crystal & symmetry & method & remark & result \\
\hline
MoCrMn₄ & F4̄3m, #216 & r2SCAN+SOC & - & anisotropy constant K 2.45 MJ/m³; magnetic anisotropy energy (MAE) 0.25 meV per magnetic atom \\
C2H4N6O4 & P-1 & r2SCAN+rVV10 & - & formation energy per atom -0.1 eV atom⁻¹ \\
ScRuIrIn & Pmmm, #47 & r2SCAN meta-GGA & - & mean Sc Bader volume 9.6 Å^3; mean Ru Bader volume 19.3 Å^3; mean Ir Bader volume 21.8 Å^3; mean In Bader volume 14.9 Å^3 \\
Ba4PdO & C2/c & HSE06 hybrid DFT & - & calculated band gap E_g 0.0 eV \\
TiCo₃Ga₂ & P3̄m1, #164 & r2SCAN meta-GGA & - & average volume per atom 12 Å³ per atom \\
NaLa₂InSe₄ & P2/m, #10 & r2SCAN+rVV10 shifted to the HSE06 gap & - & long-wavelength refractive index 2.64; electronic part of the relative permittivity (ε_el) 6.98; real part of the complex refractive index at 589 nm 3.01; optical birefringence (λ → ∞) 0.042; birefringence value (Δn) at λ = 589 nm 0.019; E_onset (direct absorption, α = 1/μm) 2.09 eV \\
BaLa₄S₆ & Cmcm, #63 & r2SCAN+rVV10 & - & average volume per atom 28 Å³ per atom \\
BaTeF6 & P21/c & HSE06 hybrid DFT & - & calculated band gap E_g 6.7 eV \\
Nb₂Fe₃Zn & R3̄m, #166 & r2SCAN meta-GGA & metallic, and in good metals electrons carry most of the heat & B/G 1.90; longitudinal acoustic velocity 5.82 km s⁻¹; sound velocity v_T (shear mode) 3.24 km s⁻¹; mean acoustic wave velocity 3.61 km s⁻¹; θ_D 448 K; minimum phonon thermal conductivity 1.2 W/(m K) \\
Y₂Pd₂Ga & Immm, #71 & r2SCAN meta-GGA & - & yttrium electric field gradient (V_zz) 4.50 ×10²¹ V/m²; (V_xx − V_yy)/V_zz at the Y site 0.32; palladium electric field gradient (V_zz) 15.6 ×10²¹ V/m²; (V_xx − V_yy)/V_zz at the Pd site 0.23; abs(C_Q) for Pd 249 MHz; highest-frequency Pd NQR line 73.8 MHz \\
YPdAs₂ & P4/nmm, #129 & r2SCAN meta-GGA & - & DOS(E_F) 0.73 per eV per atom \\
RhPdBi₂ & P3̄m1, #164 & r2SCAN meta-GGA & - & volume-normalized absorption cross section of a small nanosphere in water (400–700 nm) 18 μm²/μm³; volume-normalized absorption cross section of a small nanosphere in water (700–1350 nm) 3.8 μm²/μm³ \\